First-principles data

formula, symmetry, case, method, mean screening shift of Se 3d5/2 [eV]
cubic gallium tantalum selenide GaTa4Se8, F-43m, element: Se, DFT (r2SCAN), 0.26